DFT results

crystal & symmetry & system & theory & surface energy γ [J/m²] \\
\hline
Hf6OSn2 & Fm-3m & (111) facet & r2SCAN & 1.16 \\
AlGa2LaN4 & P3121 & (11-22) facet & r2SCAN & 1.70 \\
As2S3Tm3 & I4/mmm & (112) facet & r2SCAN & 0.74 \\
C5Mo2Nb4 & C2/m & (131) facet & r2SCAN & 1.58 \\